Computed values

RPBE predicts that an isolated W adatom on Al(111) with 25% Mg in the top layer (remark: the same calculation in r2SCAN+rVV10 missed its lab check on metal adatoms; the adatom is metastable, as it's lower once it enters or rearranges the surface; functionals disagree on its spin; the added element's arrangement is assumed) has an adatom adsorption energy E$_{ads}$ (gas-phase atom as zero, negative if bound) of -3.877 eV.
HSE06//r²SCAN+rVV10 predicts that β-Si$_3$N$_4$(10-10) with 4.5 NH$_2$ and 4.5 NH per nm², after Cl-for-NH$_2$ exchange at 3.0 per nm² (cell area 1.32 nm²) has an E$_{vac}$(modified) − E$_{vac}$(unmodified), each relative to the potential deep in the slab of 1.10 eV.
RPBE//rev-vdW-DF2 predicts that the reaction HCOOH* → COOH* + H* on Mo(321) precovered with 3.6 N(CH3)2 per nm² (1.11 nm² cell) (remark: not checked against measurements) has an energy change of the surface reaction, each species adsorbed on its own of -0.96 eV.
rev-vdW-DF2 gives the reaction COOH* → CO2* + H* on Al/Ru-terminated RuAl(110) (remark: not checked against measurements) an energy change of the surface reaction, each species adsorbed on its own of -0.28 eV.
HSE06 on r²SCAN geometries predicts that an O atom (neighbours In at 2.06 Å (which has 5 O), In at 2.06 Å (5 O), In at 2.11 Å (6 O); 2.77 Å from the defect) at an O vacancy (charge 0; the missing O was bonded to 3 In and 1 Ga; nearest metals Ga at 1.5 Å, In at 2.0 Å, In at 2.4 Å, In at 2.5 Å and Ga at 3.5 Å) in amorphous In-Ga oxide (In:Ga = 1:1) (remark: such values missed their lab check; a learned potential made the glass) has a ¹⁷O quadrupole coupling C_Q (eQV_zz/h) of 6.20 MHz and an EFG asymmetry parameter η of 0.26.
r²SCAN predicts that cadmium selenide (CdSe) [F-43m] (tensile loading in the [100] direction, uniaxial stress state) has a Cauchy stress at 15% tensile strain of 5.57 GPa, a Cauchy stress at 17.5% tensile strain of 6.82 GPa, a Cauchy stress at 20% tensile strain of 8.13 GPa, a Cauchy stress at 22.5% tensile strain of 9.47 GPa and a Cauchy stress at 25% tensile strain of 10.8 GPa.
rev-vdW-DF2 predicts that the reaction WCl6(g) + (CH3)3CNH2(g) → W(s) + CH3CCH(g) + HCN(g) + 6 HCl(g) (remark: this method missed its lab check, putting depositions too far uphill) has an electronic reaction energy ΔE$_r$ of 6.72 eV, a ΔG at 200 °C with each gas at 1 bar of 1.66 eV, a ΔG at 300 °C with each gas at 1 bar of 0.77 eV and a ΔG at 400 °C with each gas at 1 bar of -0.12 eV.
PBEsol on r²SCAN geometries gives indium substituting for carbon (In$_{\mathrm{C}}$) in niobium carbide (NbC) [Fm-3m] (remark: not checked against measurements; the ideal crystal is unstable in this method) a dissolution energy of In with bulk In and diamond as reference states of 6.73 eV.
optB86b-vdW on r²SCAN geometries gives indium diffusion by exchange with a vacancy in zirconium diboride (ZrB$_2$) [P6/mmm] (Zr-site substitutional–vacancy pair, vacancy also on the Zr site) (remark: the same calculation in r2SCAN missed its lab check; may not be converged with the cell's size) a Q at fixed vacancy concentration of 5.03 eV.
LDA on r²SCAN+rVV10 geometries predicts that a substrate-free Hf$_{0.5}$Zr$_{0.5}$O$_2$ film with a thickness of 6 cation layers, cut parallel to the (001) plane of the polar Pca21 crystal (c polar axis, Hf and Zr ordered in alternate planes, 1×2 lateral cell, 2 pairs of OH⁻ (positive face) and H⁺ (negative face), 2 Dy at Hf sites plus 1 O vacancy per 53 Å² cell, dopants in the surface cation layer of the positive face) (remark: the same calculation in r2SCAN+rVV10 missed its lab check; includes a lasting rearrangement of the host; includes the doped film's leaving its phase with the dopants in the middle; includes a move of the O vacancy to the surface with the dopants in the middle) has a Dy dopant segregation energy referenced to the mid-film position, negative for favorable segregation of 0.028 eV per Dy.
r²SCAN ΔSCF on r²SCAN+rVV10 geometries predicts that a surface Al atom (bonded to 3 N, and to Cl of the adsorbate; 1.8 Å below the adsorbate-free surface's top heavy atom) beside intact adsorbed AlMe2Cl on AlN(0001) with 75% F coverage relative to the top-layer Al sites (adsorbed at an areal density of 1.00/nm²) (remark: its lab check passed, but had no case like this; the slab has an unscreened polarization field; the slab's own field lowers the top's lines by roughly 0.55 eV against the substrate's; its calibration, in a metal, may not carry over; at best metastable, as a reacted form is lower; a bond of the surface opens) has a BE(Al 2p3/2) relative to E$_{vac}$ of the surface prior to adsorption (single-line experimental calibration) of 80.38 eV.
r²SCAN+rVV10 gives layered hexagonal (held flat) ZnS with Mg on 16.7% of the cation sites (stress-free, one quasi-random Zn40Mg8S48 cell) a mean atomic charge of Zn from Bader analysis of 1.01 e, a mean atomic charge of Mg from Bader analysis of 1.69 e and a mean atomic charge of S from Bader analysis of -1.12 e.
PBEsol on HSE06 geometries gives an O vacancy (charge +1; spin moment 1 μB; 2.6 Å into the amorphous Al2O3 from the interface; nearest its centre are Al at 1.8 Å, O at 2.0 Å and O at 2.3 Å) in a stack of a-Al$_2$O$_3$/a-SiO$_2$ stack (remark: atoms' shifts narrowly missed their lab check; one small model of the interface) an initial-state contribution to the defect-induced Al 2p binding-energy shift of an atom 1.8 Å from the defect's center of 0.50 eV, an initial-state contribution to the defect-induced O 1s binding-energy shift of an atom 2.0 Å from the defect's center of 1.00 eV, an initial-state contribution to the defect-induced O 1s binding-energy shift of an atom 2.3 Å from the defect's center of 0.92 eV, an initial-state contribution to the defect-induced Al 2p binding-energy shift of an atom 2.4 Å from the defect's center of 0.48 eV, an initial-state contribution to the defect-induced O 1s binding-energy shift of an atom 2.6 Å from the defect's center of 0.42 eV and an initial-state contribution to the defect-induced O 1s binding-energy shift of an atom 2.8 Å from the defect's center of 0.68 eV.
r²SCAN predicts that B interstitial at the C-core Lomer dislocation in silicon carbide (SiC) [F-43m] (Burgers vector 1/2⟨110⟩, line along ⟨110⟩, glide plane (001), core structure: 5/7 ring, one defect per 12.3 Å of line) (remark: the crystal between the cell's cores is strongly sheared) has a B nearest-neighbour distance at the dislocation core (q = +1) of 1.38 Å, a Loewdin partial charge of the boron atom at the dislocation core, for overall defect charge +1 of 0.34 e, a core-centre distance of the minimum-energy site, charge +1 of 0.2 Å and an excess Voronoi volume of its most stable site in the clean dislocation core, for charge state +1 of -0.8 %.
PBEsol on rescaled r²SCAN geometries gives a freestanding 3.16 nm thick membrane with (010) surface orientation, made of hafnium disilicide (HfSi$_2$) [Cmcm] (21 atomic layers thick, terminated on each side by Si 2.10 Å above the next Hf plane before relaxation, current in the [100] direction at 300 K) (remark: not checked against measurements) a conductance per unit width in the ballistic limit (Fermi energy shifted by -0.2 eV) of 15.8 G₀/nm, a conductance per unit width in the ballistic limit (Fermi energy shifted by -0.1 eV) of 15.4 G₀/nm, a conductance per unit width in the ballistic limit (Fermi energy shifted by +0.1 eV) of 14.7 G₀/nm and a conductance per unit width in the ballistic limit (Fermi energy shifted by +0.2 eV) of 17.2 G₀/nm.
HSE06 predicts that S on O's site next to interstitial F in monoclinic HfO2 [P21/c] (charge 0, spin 1/2, on the O site with 3 Hf at a mean 2.08 Å, about C1 symmetry, nucleus: F with 3 Hf at 2.24 to 2.52 Å, 4 O at 2.38 to 2.55 Å and 1 S at 2.54 Å, part of the defect, 2.54 Å from the atom with the most spin) (remark: this charge is never the stable one; in a test radical the isotropic part was over 25% off the all-electron value) has a smallest-magnitude ¹⁹F HFC tensor principal component of 1.18 MHz, a principal value of A(¹⁹F) with the second-largest magnitude of 2.68 MHz, a principal value of A(¹⁹F) with the largest magnitude of 73.8 MHz and a core-polarization contribution to the isotropic ¹⁹F hyperfine constant of -14.7 MHz.
r²SCAN on HSE06 geometries gives a tantalum–silicon defect pair (Ta$_{\mathrm{Zr}}$–Si$_{\mathrm{Zr}}$) in monoclinic zirconia [P2$_1$/c] (charge 0, spin 1/2, about C1 symmetry, nucleus: Zr with 7 O at 2.04 to 2.28 Å, 3.47 Å from the atom with the most spin) (remark: this charge is never the stable one) a site spin magnetisation (Voronoi-cell integration) of 0.013 electrons.
r²SCAN+rVV10 predicts that an isolated Nb adatom on H-covered Ru(0001) (1 ML H, fcc sites) (adsorption only, no surface reaction) (remark: this method missed its lab check; rests on an intact structure that is metastable against reacting with the surface) has a −E$_{ads}$, relative to the free atom (positive for stable adsorption) of 5.22 eV.
DD-r²SCAN gives copper substituting for yttrium (Cu$_{\mathrm{Y}}$) in cubic yttrium oxide [Ia-3] (Y site type: 6 × O at mean 2.28 Å, spin polarization 1 μB at q = +1 and 2 μB at q = 0, metastable minimum used for q = 0) (remark: the host also self-traps holes; such values missed their lab check) a vertical transition energy for radiative hole capture, initial charge state 0 of 0.33 eV and a vertical absorption energy for exciting a valence band electron to the defect at charge +1 of 2.84 eV.
TASK on r²SCAN geometries predicts that cubic In$_2$O$_3$ (space group Ia-3) in which Bi replaces 3.12% of the In atoms (9.5×10²⁰ cm⁻³) (ordered array of neutral impurities, 6 nearest-neighbor O, pure host's r2SCAN lattice, local symmetry -3, spin-orbit coupling neglected) (remark: not checked against measurements; another form is close in energy, and other methods may prefer it; one dopant per cell can't show mixed charge states) has a number of mobile carriers per dopant in the bands of the host of 0.00.
G0W0 from r²SCAN + r²SCAN relaxation energies predicts that lead on the dysprosium site in Dy2O3 [Ia-3] (on the 8a site with 6 O neighbours at a mean 2.28 Å) (remark: spin-orbit coupling matters here, and is left out; a charge may not be stable; the host's gap may be too narrow; not converged with the cell's size; not checked against measurements; 4f levels left out) has a charge-state transition level (2-/-) referenced to the VBM of 5.70 eV.
r²SCAN+rVV10 predicts that CO adsorbed on hydroxylated α-Al2O3(1-102), with 4.1 terminal OH and 4.1 bridging OH per nm² (coverage 0.82 per nm², intact) has a deformation energy of the surface of 0.17 eV, a ΔE$_{def}$ of the adsorbate of 0.00 eV, an interaction energy of the strained adsorbate and surface in the distortion/interaction analysis of -1.00 eV, a non-local van der Waals contribution to the adsorption energy of -0.16 eV, a zero-point energy change upon adsorption (ΔZPE) of 0.07 eV and a highest harmonic vibrational frequency of the adsorbate of 2227 cm⁻¹.
r²SCAN+rVV10//rev-vdW-DF2 gives the reaction Ti(CH3)Cl* → TiCl* + CH3* on Si/Ti-terminated Ti5Si3(0001) (remark: this method puts whole depositions too far uphill; run without spin, with rev-vdW-DF2's change with spin added; the program warned about an electronic state) an energy change of the surface reaction, each species adsorbed on its own of -0.57 eV.
HSE06 predicts that a vacancy on an O site with F incorporated, near the interface of SiO$_2$ on Si(001) (structure model 3) (5.6 Å from interface 1 on the amorphous SiO$_2$ side) (remark: one site in one model; this method missed its lab check) has a Fermi energy relative to the Si VBM at which charge states +1 and 0 are equally stable of 1.02 eV.